Computed values

CsCdAs<sub>3</sub>O<sub>6</sub> in No. 146 by GGA-PBEsol -> lattice parameter along the a axis 9.715 Å, c-axis lattice parameter 8.001 Å
ScTiCu<sub>4</sub>GaAl in No. 123, substitutional nickel impurity at the copper site (NiCu), substitution level 1/16 by r²SCAN -> lattice parameter along the a axis 4.262 Å, c-axis lattice parameter 6.089 Å, average of the 14 shortest interatomic distances from the doping site 2.783 Å, atomic volume change ΔΩ/Ω<sub>0</sub> -0.412 %
Zr<sub>2</sub>Ti<sub>3</sub>Ir in No. 166, substitutional tungsten impurity at the titanium site (WTi), substitution level 1/12 by r²SCAN -> lattice parameter along the a axis 5.560 Å, c-axis lattice parameter 12.30 Å, average of the 12 shortest interatomic distances from the doping site 2.909 Å, atomic volume change ΔΩ/Ω<sub>0</sub> -0.252 %
In2Ga3PAs4 in Cm, Al substituting for In (next to 3 As and 1 P), 1 in 6 by r²SCAN -> lattice parameter along the a axis 13.54 Å, lattice constant b 4.069 Å, c-axis lattice parameter 9.993 Å, average of the 4 shortest interatomic distances from the doping site 2.445 Å, atomic volume change ΔΩ/Ω<sub>0</sub> -1.469 %
BaAuZn<sub>2</sub>Ga in No. 107 by GGA-PBEsol -> lattice parameter along the a axis 4.558 Å, c-axis lattice parameter 10.35 Å
AgInSnTe<sub>4</sub> in No. 82 by r²SCAN -> lattice parameter along the a axis 6.317 Å, c-axis lattice parameter 12.36 Å
Pd<sub>3</sub>S<sub>2</sub> in No. 155 by r²SCAN -> lattice parameter along the a axis 6.173 Å, c-axis lattice parameter 7.809 Å, ρ 7.412 g/cm3, mean distance to the closest neighbouring atom 2.435 Å, shortest interatomic distance 2.435 Å
CaY<sub>3</sub>Ni<sub>8</sub> in No. 8 by r²SCAN -> lattice parameter along the a axis 8.722 Å, lattice constant b 5.035 Å, c-axis lattice parameter 8.714 Å
Nb<sub>2</sub>RuSi<sub>2</sub> in No. 12 by r²SCAN -> lattice parameter along the a axis 8.609 Å, lattice constant b 8.609 Å, c-axis lattice parameter 4.082 Å
ScPt<sub>12</sub>Sn<sub>3</sub> in No. 123 by r²SCAN -> lattice parameter along the a axis 4.010 Å, c-axis lattice parameter 16.08 Å
NiAl<sub>2</sub>O<sub>4</sub> spinel, substitutional cobalt impurity at the nickel site (CoNi), 12.5% Co-doped by r²SCAN -> lattice parameter along the a axis 8.075 Å, average of the 4 shortest interatomic distances from the doping site 1.963 Å, atomic volume change ΔΩ/Ω<sub>0</sub> 0.360 %
Pt4In in Imma by r²SCAN -> lattice parameter along the a axis 4.168 Å, lattice constant b 5.579 Å, c-axis lattice parameter 14.03 Å, ρ 18.22 g/cm3, mean distance to the closest neighbouring atom 2.711 Å, shortest interatomic distance 2.636 Å
rutile VO<sub>2</sub> in No. 136, substitutional selenium impurity at the oxygen site (Se<sub>O</sub>), 6.25% Se-doped by r²SCAN -> lattice parameter along the a axis 4.858 Å, c-axis lattice parameter 2.864 Å, average of the 3 shortest interatomic distances from the doping site 2.448 Å, atomic volume change ΔΩ/Ω<sub>0</sub> 13.90 %
Sr<sub>2</sub>Sc<sub>2</sub>Bi<sub>2</sub>S in No. 139 by r²SCAN -> lattice parameter along the a axis 4.914 Å, c-axis lattice parameter 17.09 Å, ρ 5.755 g/cm3, mean distance to the closest neighbouring atom 2.822 Å, shortest interatomic distance 2.457 Å
Cd<sub>7</sub>S<sub>3</sub>Se<sub>2</sub>Te<sub>2</sub> in No. 44, substitutional bromine impurity at the tellurium site (BrTe), substitution level 1/4 by r²SCAN -> lattice parameter along the a axis 4.342 Å, lattice constant b 30.61 Å, c-axis lattice parameter 6.141 Å, average of the 4 shortest interatomic distances from the doping site 2.916 Å, atomic volume change ΔΩ/Ω<sub>0</sub> 0.795 %
LaMn<sub>2</sub>B<sub>2</sub> in No. 69 by GGA-PBEsol -> lattice parameter along the a axis 5.201 Å, lattice constant b 5.202 Å, c-axis lattice parameter 10.23 Å, ρ 6.492 g/cm3, mean distance to the closest neighbouring atom 2.245 Å, average distance from Mn to its 4 nearest neighbors 2.031 Å
Rh<sub>2</sub>Pd<sub>13</sub> in No. 2 by r²SCAN -> lattice parameter along the a axis 4.780 Å, lattice constant b 6.168 Å, c-axis lattice parameter 8.277 Å, ρ 11.83 g/cm3, mean distance to the closest neighbouring atom 2.731 Å, shortest interatomic distance 2.686 Å
Mg<sub>2</sub>Cd<sub>3</sub>ZnTe<sub>6</sub> in No. 8, substitutional lithium impurity at the magnesium site (LiMg) (site 1 of 2), 16.7% Li-doped by r²SCAN -> lattice parameter along the a axis 15.09 Å, lattice constant b 4.549 Å, c-axis lattice parameter 12.90 Å, average of the 4 shortest interatomic distances from the doping site 2.754 Å, atomic volume change ΔΩ/Ω<sub>0</sub> -0.704 %
antifluorite Na2Se in Fm-3m, As substituting for Se, 1 in 8 by r²SCAN -> lattice parameter along the a axis 6.792 Å, average of the 8 shortest interatomic distances from the doping site 2.976 Å, atomic volume change ΔΩ/Ω<sub>0</sub> 1.122 %
CrIr<sub>2</sub>Rh in No. 119 by GGA-PBEsol -> lattice parameter along the a axis 3.757 Å, c-axis lattice parameter 7.541 Å
monoclinic In<sub>2</sub>Ge<sub>2</sub>O<sub>7</sub>, substitutional copper impurity at the germanium site (CuGe), substitution level 1/6 by HSE06 -> lattice parameter along the a axis 6.519 Å, lattice constant b 8.952 Å, c-axis lattice parameter 4.990 Å, average of the 4 shortest interatomic distances from the doping site 1.849 Å, atomic volume change ΔΩ/Ω<sub>0</sub> 0.283 %
Ni3Sn-type Ni<sub>3</sub>In by GGA-PBEsol -> lattice parameter along the a axis 5.266 Å, c-axis lattice parameter 4.164 Å [experimental value: a = 5.32, c = 4.24 Å (Ni3Sn type)]
BaSc<sub>2</sub>Se<sub>4</sub>O<sub>12</sub> in No. 2, substitutional iron impurity at the selenium site (FeSe) (site 2 of 2), substitution level 1/8 by HSE06 -> lattice parameter along the a axis 5.314 Å, lattice constant b 7.019 Å, c-axis lattice parameter 8.162 Å, average of the 3 shortest interatomic distances from the doping site 1.725 Å, atomic volume change ΔΩ/Ω<sub>0</sub> -1.164 %
Sr<sub>3</sub>Ni<sub>4</sub>Sb<sub>4</sub> in No. 121, substitutional lanthanum impurity at the strontium site (LaSr), substitution level 1/9 by r²SCAN -> lattice parameter along the a axis 7.937 Å, c-axis lattice parameter 7.913 Å, average of the 8 shortest interatomic distances from the doping site 3.251 Å, atomic volume change ΔΩ/Ω<sub>0</sub> -0.198 %
K2ScTlCl6 in R3, Rb substituting for K (site 1 of 2), 1 in 8 by r²SCAN -> lattice parameter along the a axis 7.619 Å, c-axis lattice parameter 18.87 Å, average of the 6 shortest interatomic distances from the doping site 3.355 Å, atomic volume change ΔΩ/Ω<sub>0</sub> -0.043 %
Co<sub>2</sub>ZrSi<sub>2</sub> in No. 139, substitutional zinc impurity at the cobalt site (ZnCo), substitution level 1/10 by r²SCAN -> lattice parameter along the a axis 3.732 Å, c-axis lattice parameter 9.674 Å, average of the 4 shortest interatomic distances from the doping site 2.340 Å, atomic volume change ΔΩ/Ω<sub>0</sub> 1.449 %
Si2CN4 in Pc, Pd substituting for Si, 1 in 8 by r²SCAN -> lattice parameter along the a axis 7.158 Å, lattice constant b 5.476 Å, c-axis lattice parameter 4.877 Å, atomic volume change ΔΩ/Ω<sub>0</sub> -1.983 %
KGdS<sub>2</sub> in No. 166 by GGA-PBEsol -> lattice parameter along the a axis 4.041 Å, c-axis lattice parameter 21.72 Å, ρ 4.226 g/cm3, mean distance to the closest neighbouring atom 2.863 Å, shortest interatomic distance 2.762 Å [experimental value: a = 4.075, c = 21.89 Å (α-NaFeO2 type, X-ray diffraction)]
CoPt<sub>3</sub> in No. 221, substitutional copper impurity at the cobalt site (CuCo), substitution level 1/8 by GGA-PBEsol -> lattice parameter along the a axis 3.832 Å, average of the 12 shortest interatomic distances from the doping site 2.722 Å, atomic volume change ΔΩ/Ω<sub>0</sub> 0.140 %
Hf<sub>3</sub>TiS<sub>4</sub>Se<sub>4</sub> in No. 164, substitutional nitrogen impurity at the sulfur site (NS) (site 2 of 2), substitution level 1/12 by r²SCAN+D3(BJ) -> lattice parameter along the a axis 3.624 Å, c-axis lattice parameter 23.61 Å, average of the 3 shortest interatomic distances from the doping site 2.048 Å, atomic volume change ΔΩ/Ω<sub>0</sub> -2.649 %
Sn<sub>3</sub>Pt<sub>2</sub>S<sub>8</sub>Se<sub>2</sub> in No. 156, substitutional arsenic impurity at the sulfur site (AsS) (site 5 of 8), substitution level 1/24 by r²SCAN+D3(BJ) -> lattice parameter along the a axis 3.663 Å, c-axis lattice parameter 28.02 Å, average of the 3 shortest interatomic distances from the doping site 2.454 Å, atomic volume change ΔΩ/Ω<sub>0</sub> -0.591 %
BaNiGe<sub>3</sub> in No. 42 by r²SCAN -> lattice parameter along the a axis 6.328 Å, lattice constant b 6.339 Å, c-axis lattice parameter 10.10 Å, ρ 6.786 g/cm3, mean distance to the closest neighbouring atom 2.625 Å, average distance from Ni to its 5 nearest neighbors 2.453 Å